DFT results

unsupported 6-cation-layer Hf0.5Zr0.5O2 (100) slab cleaved from the antipolar Pbca phase, Miller indices referred to a 10.0 × 5.2 × 5.1 Å cell, alternating Hf and Zr planes, 2 NH3 adsorbed per 27 Å² cell on each surface; r2SCAN+rVV10 (remark: the same calculation in HSE06 missed its lab check; sensitive to the arrangement of H; the k-mesh can miss a band edge); bulk-referenced ionization potential (average of the two surfaces): 4.63 eV